DFT results

At the r²SCAN level, PrNiIn4 (Cmcm) shows an unscreened free-carrier plasma energy ħω_p of 4.13 eV, a smallest principal value of unscreened ħω_p of 3.18 eV, a lowest plasmon energy of 12.14 eV, a Q_LSP (−ε′/ε″) at 633 nm of 0.09, a solar absorptance α_s (opaque) of 36 % and a luminous transmittance of a 10 nm thick film of 17 %.